DFT results

* orthorhombic Y5Ni4 (Immm, no. 71): r2SCAN net magnetization 0.05 μB per atom
* CsI3 (R-3m): r2SCAN+rVV10 net magnetization 0.00 μB per atom
* La3Au3Sb4 (I-43d): HSE06 under pressure (with r2SCAN's cells and pressures) change in the lowest direct HSE06 energy gap per unit volumetric strain -1.45 eV
* orthorhombic FeNiAs2 (Pmma, no. 51): r2SCAN formation energy -0.18 eV atom⁻¹